Compound, Symmetry, Case, Functional, Remark, Result
PtSSe (Se-Pt-S from the bottom) on SnS₂ bilayer in AbC CbA stacking, -, "sites lettered from the bottom, anions in capitals, strained to a common lattice", LDA, not checked against measurements, energy relative to AbC AcB stacking 78.60 meV per unit cell; interlayer spacing between the facing atomic planes 3.616 Å; electrostatic potential step (vacuum above minus below) -712.4 mV
zinc telluride, F-43m, "tellurium vacancies, charge +2", r2SCAN + T-matrix, not checked against measurements; the defect's scattering is probably a little low; a charged defect's resonance can depend on the cell's size; a lower structure may have been missed; this charge state may not be the stable one, "lowest resonant phonon-scattering frequency (sharp or broad, from the scattering phase shifts) 2.5 THz"
monoclinic HfO2, P21/c, "Ca on Hf's site next to interstitial Cu, charge -3, atom: O with 2 Hf at 2.05 to 2.06 Å, 1 Cu at 2.07 Å, 1 Ca at 2.28 Å and 1 O at 2.51 Å, 2.1 Å from the defect", PBEsol ΔSCF on r2SCAN geometries, such values missed their lab check, core-level O 1s binding-energy shift (relative to the same site in the perfect crystal) -1.24 eV; core-level O 1s binding-energy shift (relative to the mean over O's sites in the perfect crystal) -1.48 eV
alpha-quartz SiO2, P3221, "Ga on Si's site next to interstitial Li, charge +1, spin 1/2, about C1 symmetry, nucleus: Si with 4 O at 1.59 to 1.70 Å, 1.7 Å from the atom with the most spin", DD-PBE0 on HSE06 geometries, "HSE06, which gave the structure, may spread the hole too far", net spin on the atom (in its Voronoi cell) -0.012 electrons
HfZrO4, Pc, "C on O's site next to Ga on Hf's site, polar orthorhombic phase, Hf and Zr in alternate (001) planes, charge +3, on the O site with 2 Zr at 2.04 to 2.16 Å and 1 Hf at 2.13 Å, atom: O with 1 C at 1.43 Å, 1 Zr at 2.14 Å and 1 Hf at 2.26 Å, 1.4 Å from the defect", r2SCAN ΔSCF, such values missed their lab check, core-level O 1s binding-energy shift (relative to the same site in the perfect crystal) 1.75 eV; core-level O 1s binding-energy shift (relative to the mean over O's sites in the perfect crystal) 1.97 eV; initial-state part of the O 1s shift (relative to the same site in the perfect crystal) 1.48 eV; final-state (screening) part of the O 1s shift (relative to the same site in the perfect crystal) 0.27 eV
single Bi atom adsorbed on Si(111) with a monolayer of H (one atop each top-layer Si atom), -, -, transition-state theory on rev-vdW-DF2, "the same calculation in r2SCAN+rVV10 missed its lab check on barriers; the search for paths was incomplete; it has partly or wholly broken a bond of the surface; assumes that the spin changes freely along the path; the prefactor is assumed, and may be tenfold off", rate per path of hopping in the easiest direction (25 °C) 1.4e-06 s⁻¹; rate per path of hopping in the easiest direction (100 °C) 0.0096 s⁻¹; rate per path of hopping in the easiest direction (250 °C) 250 s⁻¹; rate per path of hopping in the easiest direction (400 °C) 76000 s⁻¹
uncovered (111) face of rhodium, -, "band of the Rh-C stretch of CH3 bonded to Al and Rh (one mode per cell) at the reacting site after the step AlMe3 → AlMe2* + Me*, 1.0 nm² cell", r2SCAN+rVV10, not checked against measurements; the product may have lower forms, "infrared intensity (per cell, field normal to the surface) 1.8 km/mol"
osmium monosilicide, Pm-3m, "freestanding [110]-oriented nanowire, 0.79 nm in diameter,, 16 atoms per repeat, as Os8Si8", RPBE on rescaled r2SCAN geometries, this method missed its lab check on elements' work functions, work function 4.52 eV